First-principles data

formula; symmetry; case; theory; lowest optical phonon at the zone centre (negative if imaginary) [cm⁻¹]
WMoTe4; P-6m2; +0.5% biaxial strain in the (0001) plane; rev-vdW-DF2; 23.66